DFT results

Q: What does r2SCAN give for Nb (columbium) in Im$\bar{3}$m, cubic (stretched along [111], otherwise unconstrained)?
A: The strain energy (at 1% tensile strain) is 0.2 meV/atom, the strain energy (at 2.5% tensile strain) is 1.5 meV/atom, the strain energy (at 3.8% tensile strain) is 3.4 meV/atom, the strain energy (at 4.4% tensile strain) is 4.5 meV/atom, the strain energy (at 5% tensile strain) is 5.6 meV/atom and the strain energy (at 7.5% tensile strain) is 11.9 meV/atom.

Task: estimate the r2SCAN on r2SCAN+rVV10 geometries result for a C atom (bonded to 3 H and Al, and to Hf of the surface) of intact adsorbed AlMe2(OiPr) on clean m-HfO$_{2}$($\bar{1}$11) (surface concentration Γ = 0.76 nm⁻²).
Answer: Bader charge of C (ground state) -0.67 e, Bader charge of C (with the core hole, counting its charge) -1.36 e and adsorbate's gain of Bader electrons with the core hole (which overstates the charge transfer) 0.15

Task: estimate the HSE06 + transition-state theory with a kT/h prefactor result for a regular Si-O bond near the interface of SiO2 on the polar faces of GaN (1.3 Å into the amorphous SiO2 from interface 1, the Ga face, (0001), of GaN against SiO2, total charge 0, reaction: Si-O + NH3 → Si-NH2 + H-O) (remark: one path at one site in one model; the molecule starts bonded to another atom; not checked against measurements).
Answer: log10 of the zero-point-corrected forward rate per second (at 125 °C) -29.6 and log10 of the zero-point-corrected forward rate per second (at 400 °C) -12.0

Q: What does HISS give for an O vacancy in amorphous In-Ti oxide (In:Ti = 5:1) (remark: a learned potential made the glass; not checked against measurements; single trapped electrons weren't searched, and may be lower in hybrids; leaves out sites that trap nothing; some of its traps are shallow in r2SCAN, and may ionise in a larger cell)?
A: The standard deviation over sites of the transition level (+2/0) is 0.36 eV, the standard deviation over sites of the transition level (+2/0, after any downhill hop at each charge) is 0.32 eV and the standard deviation over sites of the transition level (+2/0, with both charges kept at one site) is 0.43 eV.